Simulation summary

With r2SCAN with HSE06 band edges, we obtain for K on In's site in InAl3P4 (space group P-43m) (an ordered alloy) (remark: the host's gap may be too narrow) a trap level Et − Ev (+1/0) of 0.67 eV and a trap depth Ec − Et (+1/0) of 1.74 eV.
With G0W0@r2SCAN + r2SCAN+rVV10 relaxation energies, we obtain for Pt at the Al position (Pt_{Al}) in GaAlSb2 (space group P-4m2) (atomically ordered alloy) (remark: spin-orbit coupling matters here, and is left out; less sure for a partly filled d or f shell; a charge may not be stable; not converged with the cell's size; not checked against measurements) a trap level Et − Ev (-1/-2) of 1.04 eV.
With r2SCAN, we obtain for Ti at the Y position (Ti_{Y}) in cubic yttrium(III) oxide (energetically preferred configuration in each charge state) (remark: not checked against measurements) a trap level Et − Ev (+1/0) of 3.26 eV, a pressure coefficient of the (+1/0) transition level relative to the valence band maximum of 27 meV/GPa and a pressure derivative of the (+1/0) level depth below the conduction-band minimum of 0 meV/GPa.
With HSE06, we obtain for interstitial Mo in rutile GeO2 (space group P42/mnm) (remark: a lower state may be missing; less sure for a partly filled d or f shell; a charge may not be stable; the host's gap may be too narrow; this method missed its lab check) a trap level Et − Ev (+4/+3) of 1.87 eV, a trap depth Ec − Et (+4/+3) of 1.91 eV, a trap level Et − Ev (+3/+2) of 1.97 eV and a trap depth Ec − Et (+3/+2) of 1.81 eV.
With HSE06, we obtain for Mn at the In position (Mn_{In}) in cubic indium sesquioxide (on In bonded to 6 O at 2.19 Å on average, magnetization 3 μB per cell at charge +1 and 4 μB per cell at charge 0, not the lowest-energy form at charge +1) a trap level Et − Ev (+1/0) of 1.52 eV and a trap depth Ec − Et (+1/0) of 1.08 eV.
With HSE06, we obtain for interstitial O in Ga3AlP4 (space group P-43m) (an ordered alloy) (remark: a charge may not be stable; a lower state may be missing; this method missed its lab check) a trap level Et − Ev (0/-2) of 2.12 eV and a trap depth Ec − Et (0/-2) of 0.16 eV.
With r2SCAN+rVV10, we obtain for F at the S site of monolayer PdS2 in the pentagonal phase (free-standing) (remark: the carrier is lower when delocalised; such values missed their lab check) a trap level Et − Ev (+1/0) of -1.35 eV, a trap depth Ec − Et (+1/0) of 2.78 eV and a (+1/0) transition level referenced to vacuum of -7.10 eV.
With r2SCAN with HSE06 band edges, we obtain for Bi at the B position (Bi_{B}) in zinc-blende boron phosphide (space group F-43m) (remark: spin-orbit coupling matters here, and is left out; an unsure finite-size correction) a trap level Et − Ev (+2/+1) of 0.76 eV and a trap depth Ec − Et (+2/+1) of 1.20 eV.